rev-vdW-DF2//r²SCAN+rVV10 run on α-quartz SiO₂(0001) carrying 9.7 F per nm², etch step (*O)SiF3 + Cl(g) → *O• + SiClF3(g) (Cl• breaking the last Si-O back bond, from the Si side; once the site has reacted with 1 HF), 1.44 nm² surface cell (remark: not checked against measurements; without the halogen atom's spin-orbit coupling) finished: initial-state adsorption energy E_ads (negative values indicate binding) = -0.15 eV, energy of reaction between the separated reactants and the separated products = 1.18 eV, ΔE_rxn (separated reactants → adsorbed products, before desorption) = 0.82 eV
HSE06 hybrid DFT run on ordered Hf₀.₅Zr₀.₅O₂ (Pc, #7), Y-on-Zr substitution complexed with a W-on-Hf substitution, polar orthorhombic phase, Hf and Zr in alternate (001) planes, charge -1, spin 1, about C1 symmetry, nucleus: Hf with 7 O at 2.05 to 2.24 Å, 3.52 Å from the atom with the most spin (remark: hardly checked against measurements for such a metal; the isotropic part lacks core polarization) finished: hafnium-177 hyperfine interaction tensor eigenvalue closest to zero = 5.06 MHz, principal component of A(¹⁷⁷Hf) with the second-largest magnitude = 5.29 MHz, ¹⁷⁷Hf principal hyperfine coupling constant (largest in magnitude) = 6.12 MHz
r²SCAN + transition-state theory with r²SCAN vibrations run on W atom adsorbed on Si-terminated WSi₂(112) (C11b phase), top atoms rearranged into the most stable geometry found in the bulk-terminated surface cell (remark: this method missed its lab check on pure metals' adatoms; its lowest form is W on Si's site plus Si adatom; a lower path may exist; may depend on the cell's size; uses lower magnetic states in which it wasn't relaxed; this form of the face wouldn't be stable in equilibrium; may not be converged with the cell's size) finished: lg(δD) for surface mass transport parallel to [11-1], δD in cm³/s, T = 100 °C, stoichiometric crystal = -62.7, lg(δD) for surface mass transport parallel to [11-1], δD in cm³/s, T = 300 °C, stoichiometric crystal = -43.4, lg(δD) for surface mass transport parallel to [11-1], δD in cm³/s, T = 400 °C, stoichiometric crystal = -38.1
RPBE run on NiSi (Pnma), off-center O on Ni's site (remark: not checked against measurements) finished: formation energy above that of the most favorable O site, at the Ni-rich extreme where the formation energy of a native defect falls to zero = 0.43 eV
r2SCAN meta-GGA run on α-quartz GeO₂, diffusion of interstitial Pd, path: the lowest for long-range travel along one line, charge 0 (remark: a rival form or path lies close; not checked against measurements) finished: lowest eigenvalue of the saddle-point elastic dipole tensor relative to the orientation-averaged ground state (positive for lattice expansion) = -5.0 eV, second-largest eigenvalue of the migration dipole tensor P_sad − ⟨Pgs⟩, ground state averaged over its orientations, positive sign for dilation = 2.2 eV, largest principal value of the saddle-point elastic dipole tensor relative to the orientationally averaged ground-state dipole tensor (positive for lattice expansion) = 3.2 eV
r²SCAN+rVV10 run on bare Mo(110) slab, Br atom (bonded to Ti, and to 3 Mo of the surface; one of 2 alike) of intact adsorbed TiBr4, at a coverage of 0.89/nm² (remark: partly dissociated, with a bond stretched by over 18%; at best metastable, as a reacted form is lower) finished: length of the Br–Ti bond = 2.90 angstrom, minimum Br–Mo bond distance to the substrate = 2.69 angstrom, longest adsorbate–surface Br–Mo bond = 2.84 angstrom, vertical position with respect to the top non-H surface atom prior to adsorption = 2.2 angstrom
r2SCAN meta-GGA run on Al at the Rh(111)/α-quartz SiO₂(0001) coincidence interface with O-terminated SiO₂, 1 solute per 0.81 nm², 13:4 surface unit cell match, twist angle 13.9°, SiO₂ strain -1.5% and -1.5% (remark: not checked against measurements; an idealized interface, with no sites tried inside the SiO2; may depend strongly on the coverage) finished: impurity segregation energy from substitutional solution in bulk rhodium, energetically most favourable site (negative if bound) = -2.52 eV
optB86b-vdW on r²SCAN geometries run on W (Im-3m, #229), La on a lattice site (remark: not checked against measurements; may not be converged with the cell's size) finished: E_sol(La) vs. bulk La = 3.73 eV
r²SCAN+rVV10 run on clean Ge(111)-2×2 adatom surface, reaction PH2C(CH3)3(g) → PHC(CH3)3* + H* (dissociative adsorption; PHC(CH3)3 goes to the Ge rest atom and H to the Ge adatom) at an adatom and the nearest rest atom (bare Ge and bare Ge), 1.66 nm² surface cell finished: zero-point vibrational contribution to the activation energy out of the adsorbed precursor state = -0.12 eV, ZPE correction to the apparent activation barrier, measured from the separated reactants = -0.09 eV, ZPE(adsorbed state before reaction) − ZPE(separated reactants) = 0.03 eV, ZPE correction to the reaction energy, separated reactants → product = -0.03 eV
RPBE//r²SCAN+rVV10 run on clean InAs(110), reaction H2S(g) → SH* + H* (dissociative adsorption; SH goes to the In atom and H to the As atom) at two bonded surface atoms (bare In and bare As), 1.57 nm² cell (remark: not checked against measurements) finished: binding energy before reaction (negative if bound) = -0.25 eV, energy of the product relative to the separated reactants = -0.29 eV
HSE06 hybrid DFT run on interstitial O near the a-Al₂O₃/a-InGaZnO₄ interface, 1.5 Å into the amorphous InGaZnO4 from interface 2, bonded to 1 In + 2 O at charge +2, bonded to 1 Al + 1 Ga + 1 In + 1 Zn at charge -2 (remark: one site in one model; a metastable level; includes a wider rearrangement of the stack; not converged with the cell's size; its depth differs with its charge; this method missed its lab check; includes rebonding) finished: vertical transition level relative to the a-InGaZnO₄ valence band maximum, q = -1 → -2 = 2.84 eV, Franck-Condon relaxation energy in charge state -2 after the vertical transition from -1 = 1.74 eV, vertical transition level relative to the a-InGaZnO₄ valence band maximum, q = -2 → -1 = 0.27 eV, Franck-Condon relaxation energy in charge state -1 after the vertical transition from -2 = 0.83 eV, ΔQ (-1/-2) = 11.9 amu^½ Å
r²SCAN+rVV10 run on polar Pca2_1 Hf₀.₅Zr₀.₅O₂(001) slab between the N faces of two TiN(111) electrodes shorted together, 8 cation planes thick, ordered alloy, rock-salt TiN strained to fit the film, abrupt single-domain model, polarization counted from cubic fluorite, with 1 O added for each outermost cation at its top interface, polarized toward the top interface, at the interface that the polarization points toward (remark: not checked against measurements; an electrode reconstructed; the film reconstructed here) finished: 2D density of O(film)···Ti(electrode) close contacts = 18.9 per nm², length of the shortest contact between oxygen in the film and titanium in the electrode = 1.80 angstrom, mean separation of film O and electrode Ti atoms in contact across the interface = 2.01 angstrom, 2D density of Hf(film)···N(electrode) close contacts = 1.3 per nm², length of the shortest contact between hafnium in the film and nitrogen in the electrode = 2.86 angstrom, mean separation of film Hf and electrode N atoms in contact across the interface = 2.86 angstrom
HSE06 on r²SCAN geometries run on amorphous In-Ga-Zn-O (In:Ga:Zn = 2:3:1), O atom (bonded to 2 In and 2 Ga; 3.45 Å from the defect) at interstitial H (charge +1; as a hydroxyl; nearest metals Ga at 2.5 Å, In at 2.6 Å, Ga at 2.7 Å, In at 2.9 Å and Ga at 2.9 Å) (remark: such values missed their lab check; a learned potential made the glass) finished: oxygen-17 quadrupolar coupling C_Q = 2.47 MHz
B3LYP-D4/C-PCM run on Si-N cleavage reaction in silicon nitride wet etching by aqueous OH⁻ (model cluster Si(OH)₃-NHSiH₃), 1 extra explicit H2O, 1 M etchant, associative mechanism (remark: this method missed its lab check; with so few waters the barrier may be far off; ωB97M-V's Si-N barriers are far below those from measured etch rates) finished: Gibbs free energy increase at 25 °C between the two points that define the ωB97M-V barrier = 70.0 kJ mol⁻¹
TASK run on fluorine–nitrogen-vacancy complex in the vicinity of the Si(001)–Si₂N₂O interface, Si side of interface 1, d = 0.2 Å (remark: one site in one model; shallow levels aren't counted) finished: equilibrium charge state for any Fermi level position in the Si gap = 0.00 e
BEEF-vdW on rev-vdW-DF2 geometries run on adsorbate-free Ni(111) surface, ordered monolayer of the phosphonic acid C18H39O3P (R-PO(OH)2 → RPO3* + H2, R = octadecyl), coverage 3.85 molecules nm⁻², 1 per surface cell (remark: not checked against measurements) finished: per-molecule reaction energy ΔEr (from the uncoated surface and gaseous reactant, ΔEr < 0 favorable) = -1.15 eV, bare-surface work function Φ0 = 5.28 eV
r²SCAN ΔSCF run on amorphous In-Ga-O with In:Ga = 2:1, Ga atom (neighbours O at 1.83, 1.91 and 1.92 Å; H at 1.53 Å; nearest metal Ga at 3.16 Å; 1.53 Å from the defect) at an O vacancy with one H 4.1 Å away (charge -1; as H on metal; the missing O was bonded to 1 In and 2 Ga; the metals nearest to the vacant site are In at 1.6 Å, In at 1.6 Å, In at 2.9 Å, In at 3.2 Å and Ga at 3.5 Å) (remark: not checked against measurements; a learned potential made the glass; metals trap two of the electrons, and in HSE06 such forms are almost never as stable as charge +1; without the cell's charged background, about 0.2 eV higher per unit of positive charge) finished: Ga 2p core-level binding energy shift relative to the Ga average in the defect-free film = -0.35 eV
r²SCAN on HSE06 geometries run on wurtzite AlN (P63mc), B on Al's site next to Si on Al's site, charge 0, spin 1/2, about C1 symmetry, nucleus: Si with 4 N at 1.69 to 1.80 Å, part of the defect, 3.78 Å from the atom with the most spin finished: Voronoi atomic spin population ρ = 0.001 electrons
harmonic transition-state theory on rev-vdW-DF2 run on the reaction H2O* + I* → HI* + OH* on Al/Cu-terminated η2-CuAl(001) (axes b < c < a) (remark: this method missed its lab check on barriers) finished: log10 kb (s⁻¹ per site, unit coverages) at 300 °C = 11.8
r²SCAN+rVV10 run on shorted capacitor of monoclinic (P21/c) HfO2 (001) between RuAl(110) electrodes, 8 cation planes thick, clamped to the polar phase's lattice, twofold axis a along the polar phase's long axis, CsCl-type RuAl strained to fit the film, abrupt single-domain model, planes counted from an interface, mean of both sides (remark: not checked against measurements) finished: electronic density of states D(EF) in cation layer 1 = 0.0705 per eV per cation, electronic density of states D(EF) in cation layer 2 = 0.0033 per eV per cation, electronic density of states D(EF) in cation layer 3 = 0.00021 per eV per cation, electronic density of states D(EF) in cation layer 4 = 1.3e-05 per eV per cation
rev-vdW-DF2 run on Al(C2H5)3 adsorbed on Al/Ir-terminated IrAl(110) precovered with 15.6 Ir per nm², 1.02 nm² cell (remark: a bond is so stretched that an adsorbate may be little more than its pieces; an adsorbed state may be short-lived; it may split as it lands) finished: shortest interfacial Al–Ir bond, adsorbate Al to surface Ir = 2.47 angstrom, shortest interfacial C–Ir bond, adsorbate C to surface Ir = 2.13 angstrom, longest intra-adsorbate C-C bond length = 1.54 angstrom, d(Al–C) in the adsorbate = 1.97 angstrom
HSE06 ΔSCF on r²SCAN+rVV10 geometries run on non-crystalline HfO₂ carrying 6.7 OH per nm² of surface, N atom (bonded to 2 C and Si, and to Hf of the surface) of intact adsorbed SiH3(NEt2), at a coverage of 0.84/nm² (remark: not checked against measurements; one small patch, and a learned potential made the glass) finished: core-level N 1s binding-energy shift (relative to N bonded to 2 C and Si in gaseous SiH3(NEt2)) = -0.37 eV
rev-vdW-DF2 run on single Zr adatom on θ-TaN(0001), with a full layer of NH in the places of the next N (remark: the same calculation in r2SCAN+rVV10 missed its lab check on metal adatoms; it has partly or wholly broken a bond of the surface; an idealized termination) finished: adatom adsorption energy E_ads (gas-phase atom as zero, negative if bound) = -7.615 eV
TASK run on O-vacancy defect near the interface between GeO₂ and Ge(001), distance to interface 1 = 2.7 Å, in a-GeO₂, Ge coordination number 2 (remark: one site in one model; a metastable level in HSE06; includes a wider rearrangement of the stack; the carrier is trapped on other atoms nearby; its rebonding leaves an atom further out short of a bond; not converged with the cell's size; a charge may be bound only by the small cell; the same calculation in HSE06 missed its lab check) finished: thermodynamic transition level ε(-1/-2) relative to the Ge valence band maximum = 0.20 eV